Calculated properties

formula; symmetry; system; theory; remark; potential energy over the perfect crystal's (at the trajectory's highest frame) [eV]
GaP; #216; recoil event initiated on the phosphorus sublattice, bonded to 4 Ga, 144-atom cell at 0 K, kicked about 3° off [110], 33° from pointing at a bonded neighbour, on a line that passes 0.2 Å from the P atom 3.9 Å ahead, one trajectory after a recoil of 15.7 eV; RPBE on r²SCAN geometries; not checked against measurements; 12.09